Crystal & Symmetry & Case & Theory & Remark & Result & expt. \\
\hline
Cr4AuGaC2 & P-6m2 & (11-20) surface, 7.1 Å film & GGA-PBEsol & - & magnetic moment 0.50 μB per atom & - \\
MgHgZn4Te6 & P3m1 & - & PET-OMAD-S (machine-learned potential) & - & formation energy -0.41 eV per atom & - \\
CsBeCl3 & C2/m & Br substituting for Cl (3-fold site), 1 in 18 & r²SCAN & - & substitution energy 0.51 eV & - \\
edgarite (Nb$_{3}$FeS$_{6}$) & P6$_{3}$22, #182 & - & v2-sregTM & doubtful: the result may owe much to the strain of another method's geometry & density of states within about 0.4 eV of the Fermi level 0.269 states/eV per atom; spin polarisation near the Fermi level 42.91 %; largest spin moment on one atom 1.100 μB & ordered moment = 3.8 μB (for Fe, 4.2 K) \\
V3Mn2Co & P4/mmm & (110) surface, 4.0 Å film & SevenNet-0 (machine-learned potential) & - & surface energy 2.46 J/m² & - \\
CdHgZn$_{3}$Te$_{5}$ & R3m, #160 & (11$\bar{2}$0) slab, slab thickness = 4.4 Å & HSE & - & mean distance to the nearest neighbour 2.635 Å; distance between the film's outermost nuclei 2.992 Å; shortest distance between two atoms 2.578 Å & - \\
Hf$_{2}$CSn & R$\bar{3}$m, #166 & - & HSE & - & density of states within about 0.4 eV of the Fermi level 0.370 states/eV per atom & - \\
Mo$_{4}$CP & I422, #97 & - & PET-OMat-S (machine-learned potential) & - & energy of mixing from Mo2P and Mo2C in the I4/mcm structure 137.0 meV/atom & - \\
Mn$_{5}$Al & Cmmm, #65 & (100) slab, slab thickness = 3.9 Å & r²SCAN & - & density of states within about 0.2 eV of the Fermi level 0.964 states/eV per atom; spin polarisation near the Fermi level -31.97 %; largest spin moment on one atom 3.448 μB & - \\
Sc3RhAu2 & P4/mmm & - & HSE & doubtful: it includes the strain energy of another functional's geometry & formation energy -0.97 eV per atom & - \\
CaF2-type CoSi$_{2}$ & - & rhenium atom occupying a silicon lattice site, 1 out of 16 & WC & - & density of states within about 0.4 eV of the Fermi level 0.317 states/eV per atom & - \\
MgLa2Ni4Sb3 & P-4m2 & neutral Sb vacancy (4-fold site), 30-atom cell, from the pure elements & r2SCAN+rVV10 & - & formation energy 4.34 eV & - \\
LaIrSn$_{3}$ & I4mm, #107 & (100) slab, slab thickness = 9.5 Å & r²SCAN & - & work function 4.15 eV & - \\
Sr$_{3}$Ta$_{2}$TiO$_{9}$ & P$\bar{3}$m1, #164 & neutral titanium-on-strontium antisite (site 2 of 2), calculated in a cell of 45 atoms & r²SCAN & - & density of states within about 0.4 eV of the Fermi level 0.265 states/eV per atom & - \\
ScTiNi & Pnma, #62 & (001) slab, slab thickness = 11.0 Å & r2SCAN+rVV10 & - & surface energy 2.11 J/m² & - \\
CsScS$_{2}$ & P6$_{3}$/mmc, #194 & lutetium atom occupying a scandium lattice site, 1 out of 8 & r²SCAN & - & calculated widest gap near the Fermi level 2.077 eV; calculated gap between filled and empty levels 2.077 eV & - \\